Q: What does LDA give for a sheet of HfPtS4 [C2/m] (1 layer)?
A: The energy of cleavage is 0.28 J m⁻².

Q: What does PBEsol give for the hexagonal Hf1 N1 (11-20) surface [P63/mmc] (6.3 Å film)?
A: The E_vac − E_F is 3.59 eV.
In the lab, Hf1 N1 (Fm-3m) shows a work function of 3.7 eV.